Calculated properties

Within r²SCAN+rVV10, H2O adsorbed on a full inhibitor layer of trimethoxy(propyl)silane (bound by Si(nPr)(OMe)3 → SiC5H13O2* + CH3O*; 1.7 per nm²) on bare TiN(100) (1.78 nm² cell) is found to have a change in surface dipole moment per simulation cell upon adsorption (positive when its positive end faces outward) of -0.01 e Å, a work function change upon adsorption of 0.01 eV, an adsorption-energy ZPE correction of 0.10 eV and a harmonic adsorption entropy at 250 °C and 1 bar of -158 J/(mol K).
Within r²SCAN+rVV10, H2 adsorbed on a full inhibitor layer of 3-hexyne (bound by hexyne + H* → C6H11*; 2.7 per nm²) on OH-terminated a-MoO3 (4.1 OH/nm²) as a model for molybdenum native oxide (surface cell area 1.46 nm²) (remark: one patch of a glass that a learned potential made) is found to have a change in surface dipole moment per simulation cell upon adsorption (positive when its positive end faces outward) of -0.01 e Å, an adsorption-energy ZPE correction of 0.08 eV and a harmonic adsorption entropy at 250 °C and 1 bar of -92 J/(mol K).